First-principles data

crystal; case; method; remark; N 1s core-level binding energy (CLBE, from the surface's pre-adsorption vacuum level, aligned to one measured peak) [eV]; N 1s relative binding energy (substrate line set to zero) [eV]
pristine β-Si3N4(0001); "surface N atom (bonded to 2 Si, and to Si of the adsorbate; 0.2 Å below the adsorbate-free surface's top heavy atom; one of 2 alike) beside reacted trisilylamine (split into H6NSi3 (on N and Si) and 3 × H (on Si)), adsorbed at a surface density of 0.67 × 10¹⁴ per cm²"; PBEsol ΔSCF on r2SCAN+rVV10 geometries; "its lab check passed, but had no case like this; the surface is metastable, as it has a lower form; other products may be lower"; 404.00; 1.18